Task: estimate the HSE06-D3(BJ)//r2SCAN+rVV10 result for the reaction O-SiH3* + NH3 → O-SiH2(NH2)* + H2 (co-reactant's ligand exchange; following O-H* + SiH3(NiPr2) → O-SiH3* + HNiPr2; the grafted Si is bonded to one O of the surface) on α-cristobalite SiO2(101) with 4.9 single silanols per nm² (1.63 nm² cell) (remark: r2SCAN+rVV10 missed its lab check on barriers; a higher saddle may lie on the way).
Answer: activation barrier relative to the adsorbed state 1.27 eV, ΔE‡ measured from the infinitely separated reactants 0.56 eV and reverse barrier from the adsorbed products 1.47 eV

Task: estimate the HISS result for S on O's site in bixbyite In2O3 (space group Ia-3) (net spin 0 μB at charge +4 and 1 μB at charge +3, in a metastable form at charge +4) (remark: the same atoms are lower as another defect; a lower electronic state was found; one charge is never the lowest (negative U); one vibration describes it poorly; the host also self-traps holes; such barriers missed their lab check, and real ones can be far lower).
Answer: classical barrier to hole trapping by the defect in charge state +3, from configuration-coordinate curves 0.56 eV